| crystal | case | functional | remark | +1/0 CTL referenced to the 4H-SiC VBM [eV] |
|---|---|---|---|---|
| C dangling bond with three Si back-bonds and added SH near the SiO2 interface on the polar faces of 4H-SiC | 1.0 Å deep in 4H-SiC, interface 2, C-face (000-1) 4H-SiC/SiO2 | TASK | one site in one model; one charge is only metastable; a lower structure may be missing; a nearby site is lower; a lower state of another sort isn't counted; its depth differs with its charge; the same calculation in HSE06 missed its lab check | -0.11 |
| Si dangling bond with three C back-bonds where N replaces the Si, near an Al2O3/4H-SiC(0001) interface | 0.9 Å deep in 4H-SiC, interface 1, Si-face (0001) 4H-SiC/Al2O3 | r2SCAN | one site in one model; the same calculation in HSE06 missed its lab check | 0.51 |